First-principles data

When the reaction N-H* + Hf(MeCp)2Me2 → N-Hf(MeCp)2Me* + CH4 (Hf(MeCp)2Me2 = dimethylbis(methylcyclopentadienyl)hafnium) at a full inhibitor layer of acetic acid (bound by AcOH + NH2* → C2H3O2* + NH3; 4.3 per nm²) on amorphous Si3N4 with 4.3 NH2 and 4.3 NH per nm² (1.16 nm² cell) is calculated with r2SCAN+rVV10 (remark: one patch of a glass that a learned potential made; the slab has a lower form), the Bader charge of the reacting N atom at the transition state is -2.16 e, the Bader charge of the reacting H atom at the transition state is 0.30 e, the Bader charge of the reacting Hf atom at the transition state is 2.19 e and the Bader charge of the reacting C atom at the transition state is -0.42 e. We ran r2SCAN+rVV10 on the reaction [C6H17N2Si]* + Mo(CO)6 → [C6H17N2Si]Mo(CO)5* + CO at a full inhibitor layer of bis(dimethylamino)dimethylsilane (bound by SiMe2(NMe2)2 → SiC6H17N2* + ½ H2; 2.0 per nm²) on bare Mo(110) (1.54 nm² cell) (remark: an unconfirmed saddle; other bonds change too) and found that its Bader charge of the reacting N atom at the transition state is -1.44 e, its Bader charge of the reacting Mo atom at the transition state is 1.46 e and its Bader charge of the reacting C atom at the transition state is 1.07 e. When the reaction InCH3(g) + NH2* → NH(InH(CH3))* (insertion in a surface bond) at a surface Ga atom on otherwise H-covered GaN(0001) (H on three top atoms in four, a neighbouring Ga bears H, 1.05 nm² cell) is calculated with r2SCAN+rVV10 (remark: the surface rearranged as it relaxed), the Bader charge of the reacting N atom at the transition state is -1.37 e, the Bader charge of the reacting H atom at the transition state is -0.11 e and the Bader charge of the reacting In atom at the transition state is 1.26 e.